First-principles data

r2SCAN run on monoclinic Ir1 Mg3 Y1 (P21/m) finished: average QTAIM charge of Y = 1.56 e, average QTAIM charge of Mg = 0.81 e, average QTAIM charge of Ir = -3.98 e
r2SCAN run on orthorhombic Bi1 Cr2 O8 Rb1 (Pnna) finished: average QTAIM charge of Rb = 0.92 e, average QTAIM charge of Bi = 2.14 e, average QTAIM charge of Cr = 2.18 e, average QTAIM charge of O = -0.93 e
r2SCAN+U run on BaYZn3CoO7 (Cmc21) finished: average QTAIM charge of Ba = 1.61 e, average QTAIM charge of Y = 2.25 e, average QTAIM charge of Zn = 1.26 e, average QTAIM charge of Co = 1.60 e, average QTAIM charge of O = -1.32 e
r2SCAN run on orthorhombic B3 Eu5 F1 O9 (Pnma) finished: average QTAIM charge of Eu = 1.62 e, average QTAIM charge of B = 2.38 e, average QTAIM charge of O = -1.60 e, average QTAIM charge of F = -0.85 e
r2SCAN run on TiV5Au2 (P-4m2) finished: average QTAIM charge of Ti = 1.16 e, average QTAIM charge of V = 0.61 e, average QTAIM charge of Au = -2.11 e
r2SCAN run on Cs6Au5H (C2/m) finished: average QTAIM charge of Cs = 0.79 e, average QTAIM charge of Au = -0.79 e, average QTAIM charge of H = -0.78 e
r2SCAN run on hexagonal Au1 N2 S1 Ti4 (P-6m2) finished: average QTAIM charge of Au = -1.23 e, average QTAIM charge of Ti = 1.60 e, average QTAIM charge of N = -1.92 e, average QTAIM charge of S = -1.34 e
r2SCAN+rVV10 run on C12H16Br2MnN8 (C2/c) finished: average QTAIM charge of Mn = 1.46 e, average QTAIM charge of C = 0.29 e, average QTAIM charge of N = -0.84 e, average QTAIM charge of H = 0.20 e, average QTAIM charge of Br = -0.74 e
r2SCAN run on cubic Co1 Mn1 Rh1 Zn1 (F-43m) finished: average QTAIM charge of Mn = 0.71 e, average QTAIM charge of Co = -0.06 e, average QTAIM charge of Rh = -0.90 e, average QTAIM charge of Zn = 0.25 e
r2SCAN run on orthorhombic Al2 As4 Ca3 (Pnnm) finished: average QTAIM charge of Ca = 1.44 e, average QTAIM charge of Al = 2.00 e, average QTAIM charge of As = -2.08 e
r2SCAN+rVV10 run on Al2SnBr8 (C2/m) finished: average QTAIM charge of Al = 2.36 e, average QTAIM charge of Sn = 1.22 e, average QTAIM charge of Br = -0.74 e
r2SCAN run on RbAgCrO4 (P31c) finished: average QTAIM charge of Rb = 0.90 e, average QTAIM charge of Ag = 0.76 e, average QTAIM charge of Cr = 2.16 e, average QTAIM charge of O = -0.95 e
r2SCAN run on rhombohedral Ag9 Ba1 In2 (R-3m) finished: average QTAIM charge of Ba = 1.29 e, average QTAIM charge of Ag = -0.20 e, average QTAIM charge of In = 0.23 e
r2SCAN run on rhombohedral In1 Pd3 Sr2 (R-3m) finished: average QTAIM charge of Sr = 1.30 e, average QTAIM charge of Pd = -0.85 e, average QTAIM charge of In = -0.04 e
r2SCAN run on cubic Ir1 Ru1 Sn1 Zn1 (F-43m) finished: average QTAIM charge of Ru = -0.43 e, average QTAIM charge of Ir = -1.04 e, average QTAIM charge of Zn = 0.56 e, average QTAIM charge of Sn = 0.90 e
r2SCAN run on tetragonal Ag2 Ni1 Zn5 (I4/mmm) finished: average QTAIM charge of Ni = -0.32 e, average QTAIM charge of Ag = -0.22 e, average QTAIM charge of Zn = 0.15 e
r2SCAN run on orthorhombic Bi1 Ni5 Sc12 (Immm) finished: average QTAIM charge of Sc = 1.13 e, average QTAIM charge of Ni = -2.28 e, average QTAIM charge of Bi = -2.11 e
r2SCAN+rVV10 run on triclinic C16H26B2N2O8 (P1) finished: average QTAIM charge of C = 0.18 e, average QTAIM charge of H = 0.22 e, average QTAIM charge of B = 2.30 e, average QTAIM charge of O = -1.37 e, average QTAIM charge of N = -1.09 e
r2SCAN run on La3Si2 (P4/mbm) finished: average QTAIM charge of La = 1.03 e, average QTAIM charge of Si = -1.54 e
r2SCAN run on monoclinic copper diselenide (CuSe2) (C2/m) finished: average QTAIM charge of Cu = 0.52 e, average QTAIM charge of Se = -0.26 e
r2SCAN run on orthorhombic Nb1 Ta5 W6 (Immm) finished: average QTAIM charge of Ta = 0.68 e, average QTAIM charge of Nb = 0.73 e, average QTAIM charge of W = -0.69 e
r2SCAN run on BaCaMgAu2 (I-4m2) finished: average QTAIM charge of Ba = 1.25 e, average QTAIM charge of Ca = 1.30 e, average QTAIM charge of Mg = 1.19 e, average QTAIM charge of Au = -1.87 e
r2SCAN run on RbBeVO4 (Pna21) finished: average QTAIM charge of Rb = 0.89 e, average QTAIM charge of Be = 1.77 e, average QTAIM charge of V = 2.28 e, average QTAIM charge of O = -1.23 e
r2SCAN+U run on manganite (manganese(III) oxyhydroxide) finished: average QTAIM charge of Mn = 1.84 e, average QTAIM charge of O = -1.24 e, average QTAIM charge of H = 0.63 e
r2SCAN+U run on orthorhombic perovskite lutetium cobalt oxide finished: average QTAIM charge of Lu = 2.22 e, average QTAIM charge of Co = 1.49 e, average QTAIM charge of O = -1.24 e
r2SCAN+rVV10 run on monoclinic Br1 Cl1 Hg2 P1 (C2/m) finished: average QTAIM charge of Hg = 0.55 e, average QTAIM charge of P = -0.02 e, average QTAIM charge of Br = -0.53 e, average QTAIM charge of Cl = -0.55 e
r2SCAN run on orthorhombic Ir2 Sc1 Zr3 (Pmc21) finished: average QTAIM charge of Sc = 1.52 e, average QTAIM charge of Zr = 1.44 e, average QTAIM charge of Ir = -2.92 e
r2SCAN run on monoclinic Bi3 Ge2 Pt4 (C2/m) finished: average QTAIM charge of Pt = -0.77 e, average QTAIM charge of Ge = 0.59 e, average QTAIM charge of Bi = 0.63 e
r2SCAN+rVV10 run on AuSbSe (C2/c) finished: average QTAIM charge of Au = -0.27 e, average QTAIM charge of Sb = 0.69 e, average QTAIM charge of Se = -0.42 e
r2SCAN run on orthorhombic Ni1 Y2 (Pnma) finished: average QTAIM charge of Y = 1.26 e, average QTAIM charge of Ni = -2.51 e
r2SCAN run on monoclinic Ag2 Au6 Mg1 (C2/m) finished: average QTAIM charge of Mg = 1.64 e, average QTAIM charge of Ag = 0.15 e, average QTAIM charge of Au = -0.33 e
r2SCAN run on orthorhombic Ca3 N1 Pd1 (Pmma) finished: average QTAIM charge of Ca = 1.28 e, average QTAIM charge of Pd = -1.76 e, average QTAIM charge of N = -2.09 e